Calculated properties

When PbRu2NbO6 [P4/mmm, no. 123] is calculated with MACE-MPA-0 (machine-learned potential), the elastic stiffness coefficient c11 is 319.4 GPa, the elastic stiffness coefficient c12 is 101.8 GPa, the elastic stiffness coefficient c13 is 155.4 GPa, the elastic stiffness coefficient c33 is 300.9 GPa and the elastic stiffness coefficient c44 is -3.62 GPa.

We ran PET-OMat-S (machine-learned potential) on InBAsSb [R3m, no. 160] and found that its elastic stiffness coefficient c11 is 115.2 GPa, its elastic stiffness coefficient c12 is 37.41 GPa, its elastic stiffness coefficient c13 is 31.90 GPa, its elastic stiffness coefficient c33 is 18.65 GPa and its elastic stiffness coefficient c44 is -14.53 GPa.

When AgHg2N [P4/mmm] is calculated with SevenNet-0 (machine-learned potential), the elastic stiffness coefficient c11 is 1.19 GPa, the elastic stiffness coefficient c12 is 79.02 GPa, the elastic stiffness coefficient c13 is 18.17 GPa, the elastic stiffness coefficient c33 is 72.27 GPa and the elastic stiffness coefficient c44 is -5.68 GPa.

When LiPb [P4/mmm, no. 123] is calculated with DFT-r2SCAN (remark: doubtful: the k-mesh, or the interpolation on it, may be too coarse), the elastic stiffness coefficient c11 is 53.68 GPa, the elastic stiffness coefficient c12 is 26.59 GPa, the elastic stiffness coefficient c13 is 29.53 GPa and the elastic stiffness coefficient c33 is 42.72 GPa.

When MgFeO2 [P4/mmm, no. 123] is calculated with MACE-MPA-0 (machine-learned potential), the elastic stiffness coefficient c11 is 265.9 GPa, the elastic stiffness coefficient c12 is 185.8 GPa, the elastic stiffness coefficient c13 is -6.99 GPa, the elastic stiffness coefficient c33 is 235.2 GPa and the elastic stiffness coefficient c44 is -8.50 GPa.

When GaN (gallium nitride) [P63/mmc, no. 194] is calculated with rev-vdW-DF2, the elastic stiffness coefficient c11 is 336.7 GPa, the elastic stiffness coefficient c12 is 215.2 GPa, the elastic stiffness coefficient c13 is 3.20 GPa, the elastic stiffness coefficient c33 is 22.87 GPa and the elastic stiffness coefficient c44 is -2.41 GPa.

When NaLi2CuS2 [P-6m2, no. 187] is calculated with PET-OMat-S (machine-learned potential), the elastic stiffness coefficient c11 is 62.63 GPa, the elastic stiffness coefficient c12 is 94.34 GPa, the elastic stiffness coefficient c13 is 23.91 GPa, the elastic stiffness coefficient c33 is 51.29 GPa and the elastic stiffness coefficient c44 is 16.40 GPa.

We ran PET-OMat-S (machine-learned potential) on CoSb2O4 [P42/mbc] and found that its elastic stiffness coefficient c11 is 85.35 GPa, its elastic stiffness coefficient c12 is 94.17 GPa, its elastic stiffness coefficient c13 is 27.91 GPa, its elastic stiffness coefficient c33 is 110.2 GPa and its elastic stiffness coefficient c44 is 20.78 GPa.

When Nb6InSn [Pm-3, no. 200] is calculated with PET-OMat-S (machine-learned potential), the elastic stiffness coefficient c11 is 151.1 GPa, the elastic stiffness coefficient c12 is 135.8 GPa and the elastic stiffness coefficient c44 is -0.55 GPa.

When RuNiPtAl2 [I4mm] is calculated with MACE-MPA-0 (machine-learned potential), the elastic stiffness coefficient c11 is 128.7 GPa, the elastic stiffness coefficient c12 is 187.3 GPa, the elastic stiffness coefficient c13 is 161.4 GPa, the elastic stiffness coefficient c33 is 294.7 GPa and the elastic stiffness coefficient c44 is 109.9 GPa.

We ran PET-OMat-S (machine-learned potential) on bct indium and found that its elastic stiffness coefficient c11 is 55.65 GPa, its elastic stiffness coefficient c12 is 17.87 GPa, its elastic stiffness coefficient c13 is 31.13 GPa, its elastic stiffness coefficient c33 is 48.41 GPa and its elastic stiffness coefficient c44 is 22.05 GPa. As measured, it has a C11 of 45.1 GPa (tetragonal, In type), a C12 of 40.1 GPa (body-centered tetragonal, single crystal, 298 K, adiabatic), a C13 of 41.51 GPa (tetragonal, single crystal, 300 K, adiabatic), a C33 of 44.4 GPa (single crystal, 293 K) and a C44 of 6.46 GPa (single crystal).

When Au3InPd4 [P-3m1] is calculated with PET-MAD-S 1.6 (machine-learned potential), the elastic stiffness coefficient c11 is 96.44 GPa, the elastic stiffness coefficient c12 is 138.6 GPa, the elastic stiffness coefficient c13 is 101.3 GPa, the elastic stiffness coefficient c33 is 174.2 GPa and the elastic stiffness coefficient c44 is 53.31 GPa.

We ran PW91 on Bi2O2S [I4/mmm] and found that its elastic stiffness coefficient c11 is 150.5 GPa, its elastic stiffness coefficient c12 is 66.91 GPa, its elastic stiffness coefficient c13 is 38.44 GPa, its elastic stiffness coefficient c33 is 130.4 GPa and its elastic stiffness coefficient c44 is -4.18 GPa.

When PbLa3As3S [P-6m2] is calculated with DFT-PBEsol (remark: doubtful: the cell is unstable against strain in DFT), the elastic stiffness coefficient c11 is 37.60 GPa, the elastic stiffness coefficient c12 is 94.94 GPa, the elastic stiffness coefficient c13 is 22.98 GPa, the elastic stiffness coefficient c33 is 100.7 GPa and the elastic stiffness coefficient c44 is 7.68 GPa.

We ran PET-MAD-S 1.6 (machine-learned potential) on Pb2SbI [P3m1, no. 156] and found that its elastic stiffness coefficient c11 is 31.60 GPa, its elastic stiffness coefficient c12 is 15.83 GPa, its elastic stiffness coefficient c13 is 15.66 GPa, its elastic stiffness coefficient c33 is 31.78 GPa and its elastic stiffness coefficient c44 is -4.38 GPa.

We ran MACE-MPA-0 (machine-learned potential) on GdLaO3 [P3m1] and found that its elastic stiffness coefficient c11 is 194.2 GPa, its elastic stiffness coefficient c12 is 127.8 GPa, its elastic stiffness coefficient c13 is 78.95 GPa, its elastic stiffness coefficient c33 is 145.5 GPa and its elastic stiffness coefficient c44 is 52.37 GPa.

When CaSnO2 [P4mm, no. 99] is calculated with rVV10 (remark: doubtful: the cell is unstable against strain in DFT), the elastic stiffness coefficient c11 is 65.59 GPa, the elastic stiffness coefficient c12 is 73.20 GPa, the elastic stiffness coefficient c13 is 21.19 GPa, the elastic stiffness coefficient c33 is 23.39 GPa and the elastic stiffness coefficient c44 is 3.76 GPa.

We ran PET-OMat-S (machine-learned potential) on TiNi2Cu [Fm-3m, no. 225] and found that its elastic stiffness coefficient c11 is 142.1 GPa, its elastic stiffness coefficient c12 is 183.5 GPa and its elastic stiffness coefficient c44 is 102.0 GPa.

We ran DFT-r2SCAN on VCl [Fm-3m] (remark: not the ground state; doubtful) and found that its elastic stiffness coefficient c11 is 47.61 GPa.

When Hg2AgF3 [P-3m1, no. 164] is calculated with SevenNet-0 (machine-learned potential), the elastic stiffness coefficient c11 is 41.42 GPa, the elastic stiffness coefficient c12 is 44.02 GPa, the elastic stiffness coefficient c13 is 58.96 GPa, the elastic stiffness coefficient c33 is 144.9 GPa and the elastic stiffness coefficient c44 is 4.46 GPa.

When HfTiZr2Se8 [I-42m] is calculated with MACE-MPA-0 (machine-learned potential), the elastic stiffness coefficient c11 is 97.61 GPa, the elastic stiffness coefficient c12 is 85.14 GPa, the elastic stiffness coefficient c13 is 44.23 GPa, the elastic stiffness coefficient c33 is 104.7 GPa and the elastic stiffness coefficient c44 is -25.70 GPa.

When Cu3Co2Ni [P-3m1, no. 164] is calculated with EAM (force field), the elastic stiffness coefficient c11 is 202.4 GPa, the elastic stiffness coefficient c12 is 83.35 GPa, the elastic stiffness coefficient c13 is 47.71 GPa, the elastic stiffness coefficient c33 is 239.2 GPa and the elastic stiffness coefficient c44 is 24.29 GPa.

We ran PET-OMAD-S (machine-learned potential) on Hf3SnS8 [I-42m, no. 121] and found that its elastic stiffness coefficient c11 is 167.7 GPa, its elastic stiffness coefficient c12 is 90.67 GPa, its elastic stiffness coefficient c13 is 59.46 GPa, its elastic stiffness coefficient c33 is 160.2 GPa and its elastic stiffness coefficient c44 is -10.34 GPa.

We ran PET-OMat-S (machine-learned potential) on NiW [R-3m, no. 166] and found that its elastic stiffness coefficient c11 is 259.8 GPa, its elastic stiffness coefficient c12 is 256.2 GPa, its elastic stiffness coefficient c13 is 131.2 GPa, its elastic stiffness coefficient c33 is 391.3 GPa and its elastic stiffness coefficient c44 is 67.31 GPa.